First-principles data

LuNbO8Si2 in I-4m2, No. 119
functional: PBEsol
lowest optical phonon at the zone centre (negative if imaginary): 116.9 cm⁻¹
mean electronic relative permittivity: 4.546
mean lattice thermal conductivity at 300 K: 13.51 W/(m K)
lattice thermal conductivity across the c axis at 300 K: 13.50 W/(m K)
lattice thermal conductivity along the c axis at 300 K: 13.54 W/(m K)
mean lattice thermal conductivity at 300 K with a single isotope of each element: 13.53 W/(m K)

BaO (baria) in P63/mmc, No. 194
functional: r2SCAN
shear modulus (Hill average): 14.41 GPa
Young's modulus (Hill average): 40.09 GPa
elastic constant C11: 74.82 GPa
elastic constant C12: 65.66 GPa
elastic constant C13: 39.43 GPa
lab value: BaO (rock salt, Fm-3m): shear modulus = 35.37 GPa (298 K, adiabatic, Hill average of single-crystal constants, ultrasonic pulse)

AlF5KRb in Pmmm, No. 47
functional: vdW-DF3-opt2
remark: without LO-TO splitting
highest zone-center phonon frequency: 610 cm-1

NbRh in Pm-3m, on the lattice of MnRh
functional: optPBE-vdW
density of states within about 0.2 eV of the Fermi level: 1.537 states/eV per atom
mean Fermi velocity: 4.455 10⁵ m/s

NSc2Y in R-3m, No. 166
functional: PBEsol
elastic constant C13: 27.87 GPa
elastic constant C33: 134.7 GPa
elastic constant C44: 20.51 GPa
Drude plasma energy (mean over directions): 2.512 eV
Drude plasma energy (in the basal plane): 2.653 eV
Drude plasma energy (along c): 2.204 eV

Ba2BrGaO3 in P4/nmm, No. 129
functional: MACE-MPA-0+D3(BJ) (machine-learned potential)
volume: 18.9 Å³/atom

Ca2PdSe in R-3m, No. 166
functional: HSE06
remark: doubtful: the k-points may have missed a band edge, or a crossing of bands
calculated band gap: 0.56 eV

Hf2MoZr in P4/mmm, No. 123
functional: LAK
density of states within about 0.2 eV of the Fermi level: 1.524 states/eV per atom
mean Fermi velocity: 3.017 10⁵ m/s

Ag5AuZn4 in C2, No. 5
functional: optB88-vdW
density of states within about 0.4 eV of the Fermi level: 0.251 states/eV per atom

Ag2CuAsTe4 in I-4, +2% biaxial strain in the (110) plane, other dimensions held
functional: HISS
energy relative to the unstrained cell: 7.351 meV/atom
mean in-plane stress, positive in tension: 1.891 GPa

Ba3SiSe3SO in Cm
functional: r2SCAN
mean distance from S to its nearest neighbour: 2.109 Å
mean distance from Se to its nearest neighbour: 2.597 Å

AuBr3Rb4 in Cmmm, No. 65, constrained to the Cs4AuBr3 lattice
functional: PET-OMAD-S (machine-learned potential)
remark: without LO-TO splitting
highest zone-center phonon frequency: 77 cm-1

AlInIr6V4 in I4/mmm, No. 139
functional: mBEEF
calculated band gap: 0.00 eV

ordered CaTe0.2Se0.8 in Immm, No. 71
functional: r2SCAN
lowest optical phonon at the zone centre (negative if imaginary): 70.00 cm⁻¹
mean electronic relative permittivity: 5.267
long-wavelength refractive index (mean over directions): 2.295

Al5As6In2P in R3m, No. 160
functional: r2SCAN
density: 4.171 g/cm³
mean distance to the nearest neighbour: 2.459 Å
lattice constant a: 4.079 Å
lattice constant c: 70.02 Å
mean distance from the P site to its 4 nearest neighbours: 2.484 Å

AlCuNiTi in F-43m, No. 216
functional: r2SCAN
electron-phonon coupling constant λ: 0.301
electrons' mean free path at 300 K: 5.282 nm